Simulation summary

A neutral As vacancy in Al3 As2 P1 [Imm2] (30-atom supercell) was studied in DFT (PBEsol), where its largest spin moment on one atom equals 0.050 μB. Al1 Ga1 In2 N4 [P3m1] was studied in PET-OMat-S (machine-learned potential), where its volume equals 13.6 Å³ per atom. Within r²SCAN+D3(BJ), a neutral Ti vacancy (site 2 of 2) in ZrTi3O8 [Cmmm] (24-atom cell, from the pure elements) (remark: doubtful: it includes the strain energy of another functional's geometry) is found to have a formation energy of 16.44 eV. a (110)-oriented Al1 Cu1 Ti2 surface [Pmmm] (film 9.2 angstroms in thickness) was studied in DFT-LDA, where its work function equals 4.52 eV. Within AM05, an Au substitutional (site 1 of 2) in silver (Ag) [R-3m] (dopant: Au, 16.7%) is found to have a density of states within about 0.4 eV of the Fermi level of 0.269 states/eV per atom. A Sb atom occupying a Se lattice site in palladium diselenide (PdSe$_{2}$) [Pa-3] (dopant: Sb, 12.5%) was studied in DFT (r2SCAN), where its density of states within about 0.4 eV of the Fermi level equals 0.515 states/eV per atom. A 2D form of Ge1 S2 Se2 Sn1 [Pm] (layer number N = 1) was studied in r²SCAN+rVV10, where its calculated smallest direct gap equals 0.674 eV. The (010) surface of IrPd3 [P21/m] (5.8 Å film) was studied in PW91, where its density of states within about 0.2 eV of the Fermi level equals 1.865 states/eV per atom. a (11-20)-oriented Co1 Ni1 O2 surface [R-3m] (film 4.2 angstroms in thickness) was studied in DFT (PBEsol), where its work function equals 4.70 eV. Within revPBE+D3, a thin film exposing the (11-20) face of Ag1 Al1 (~9 Å thick, outermost Al replaced by Sn) (remark: doubtful) is found to have a density of states within about 0.2 eV of the Fermi level of 0.404 states/eV per atom. The (111) face of silicon (Si) (H-passivated thin film, t = 15.8 Å) was studied in DFT (PBEsol), where its ionization energy equals 4.71 eV. Within DFT (r2SCAN), the (110) surface of LaNiSi [I41md] (5.8 Å film) is found to have a work function of 3.24 eV. Within DFT (PBEsol), Pb3 S1 Se4 Sn2 [R3m] is found to have a calculated gap between filled and empty levels of 0.054 eV. The neutral H interstitial in As1 Cl3 Sr3 [Pm-3m] (28-atom supercell) was studied in hybrid DFT (HSE06), where its calculated gap between filled and empty levels equals 1.025 eV, its net spin moment of the cell equals 1 μB and its largest spin moment on one atom equals 0.152 μB. Within DFT-LDA, the (11-20) surface of PbSiGe2 [R3m] (8.3 Å film) (remark: doubtful: it includes the strain energy of another functional's geometry) is found to have a surface energy of 0.90 J/m². A Zn atom occupying a Co lattice site in fluorite-type cobalt disilicide (1 of 8 replaced) was studied in WC (remark: doubtful: it includes the strain energy of another functional's geometry), where its substitution energy equals 2.39 eV.